## GeCSi6 (Cm)
revTPSS results
remark: doubtful: it includes the strain energy of another functional's geometry
ΔE_mix vs. C2/m GeSi3 and C2/m CSi3: -134.3 meV atom⁻¹